[r²SCAN+rVV10] Cu3AlAs2 (space group P31m): magnetic moment per atom = 0.00 μB per atom
[r²SCAN+U+rVV10] Ni₂SnRuO₆ (space group Pmn2₁, orthorhombic): magnetic moment per atom = 0.00 μB per atom
[r2SCAN] MnCoAl2 (space group I4/mmm): magnetic moment per atom = 0.00 μB per atom
[r2SCAN] Zr₂PtIn₂ (space group I4₁/amd, tetragonal): magnetic moment per atom = 0.00 μB per atom
[r2SCAN] Li2BeC3 (space group Pmma): magnetic moment per atom = 0.00 μB per atom
[r2SCAN] Hf₂Sb (space group I4/mmm, tetragonal): magnetic moment per atom = 0.00 μB per atom
[r2SCAN] CoZn₂Si (space group P4₂/mnm, tetragonal): magnetic moment per atom = 0.00 μB per atom
[r2SCAN] MoGaSi (space group Fdd2): magnetic moment per atom = 0.00 μB per atom